Computed values

amorphous Ga-Zn-O with Ga:Zn = 1:1, Ga atom (bonded to 4 O; 3.06 Å from the defect) at an O vacancy (charge +2; the missing O was bonded to 1 Ga and 2 Zn; nearest metals Zn at 2.5 Å, Zn at 2.5 Å, Ga at 2.8 Å, Ga at 3.1 Å and Ga at 3.4 Å)
functional: r²SCAN
remark: such values missed their lab check; a learned potential made the glass; includes a lasting rearrangement of the glass
⁷¹Ga C_Q: -18.5 MHz
quadrupolar asymmetry parameter ηQ: 0.75

am-Ga2O3, Ga atom (bonded to 4 O and 1 H; to 4 O without the defect; 1.76 Å from the defect) at an O vacancy holding two H (charge +2; as one H on metal and a hydroxyl; the missing O was bonded to 3 Ga; nearest metals Ga at 1.8 Å, Ga at 1.8 Å, Ga at 2.3 Å, Ga at 2.9 Å and Ga at 3.3 Å)
functional: HSE06 on r2SCAN geometries
remark: such values missed their lab check; a learned potential made the glass
⁷¹Ga C_Q: -19.2 MHz